Simulation summary

GaCrSe3 (space group Pnma) / DFT-r2SCAN / conduction-band effective mass along b: 2.1 m_0 / m$_{e}$* along a: 3.1 m_0 / effective mass of electrons along the crystallographic c axis: 7.1 m_0
In15SnBi4 (space group P4/mmm) / r²SCAN+rVV10 / volume: 27.3 Å³ per atom
tetragonal YIr$_{2}$Ga$_{2}$ (space group I4/mmm, No. 139) / DFT-r2SCAN / Re ε$_{r}$ at 633 nm wavelength: 2.6 / imaginary part of the dielectric function at 633 nm: 20
trigonal ThIBr (space group P3m1, No. 156) / r²SCAN+rVV10 / first-neighbor distance r(Th–Br): 3.05 Å / first-neighbor distance r(Th–I): 3.20 Å